DFT results

Crystal  Case  Functional  Remark  Result
oxygen vacancy with incorporated nitrogen near the interface between amorphous HfO2 and the amorphous InGa3Zn2O8 beneath it  1.0 Å deep in a-HfO2, measured from interface 1  HISS  one site in one model; includes a wider rearrangement of the stack; a lower structure may be missing; the defect moves or rebonds away from this site; not checked against measurements  energy gain on capture of a free N atom (positive if bound) without change of the charge state +2 1.25 eV; Eb(N) at EF = EV of a-InGa3Zn2O8 (vs. free N atom, Eb > 0 means bound) 10.51 eV; binding energy of N relative to a free N atom (positive if bound), Fermi level at midgap of amorphous InGa3Zn2O8 4.79 eV
oxygen vacancy with incorporated nitrogen near the interface between amorphous HfO2 and the amorphous SiO2 beneath it  2.7 Å deep in a-HfO2, measured from interface 1  DFT-HSE06  one site in one model; includes a wider rearrangement of the stack; a lower structure may be missing; not checked against measurements  binding energy of N relative to a free N atom (positive if bound), Fermi level at midgap of amorphous HfO2 3.82 eV